| Compound | System | Theory | Remark | Segregation energy from the film's middle (negative if favorable) [eV per Nb] |
|---|---|---|---|---|
| a free-standing (100) film of 6 cation layers cut from polar orthorhombic (Pca21) HfO2 | polar axis c, 1×2 cell, bare, doped with 1 Nb for Hf and 1 N for O per 51 Å² cell, dopants in the second cation layer | LDA on r2SCAN+rVV10 geometries | the same calculation in r2SCAN+rVV10 missed its lab check; the doped film is only metastable; the doped film is only metastable with the dopants in the middle | -0.165 |
| slab model of the orthorhombic Pca21 ZrO$_2$ (100) surface (free-standing, 6 cation layers) | spontaneous polarization along c, 1×2 cell, bare surfaces, co-doped with 1 Nb (on Zr) and 1 N (on O) per 51 Å², dopants in the outermost cation plane | r2SCAN+rVV10 | this method missed its lab check; the doped film is only metastable with the dopants in the middle | -0.699 |